Calculated properties

r2SCAN meta-GGA run on rhombohedral Au8 Pd1 Zn6 (R-3, rhombohedral) finished: ΔH_f = -0.2 eV per atom
PET-OMAD-S (machine-learned potential) run on orthorhombic Au2 P1 Rb1 Se4 (I222, orthorhombic) finished: ΔH_f = -0.3 eV per atom
r2SCAN meta-GGA run on Y2ScIn3Se6 (C2/m) finished: ΔH_f = -1.5 eV per atom
r2SCAN meta-GGA run on orthorhombic Ag5 Cu1 Ni1 Zn1 (Pmmm, orthorhombic) finished: ΔH_f = 0.1 eV per atom
GGA-PBEsol run on ZnHfO3 (R3c) finished: ΔH_f = -2.7 eV per atom
GGA-PBEsol run on trigonal Cu3 Ir2 Ru3 (P-3m1, trigonal) finished: ΔH_f = 0.1 eV per atom
PBEsol+D3 run on GaSiO3 (P-31m) (remark: doubtful: it includes the strain energy of another functional's geometry) finished: ΔH_f = -2.3 eV per atom
r²SCAN+D3(BJ) run on Y2SnC (R-3m) finished: ΔH_f = -0.7 eV per atom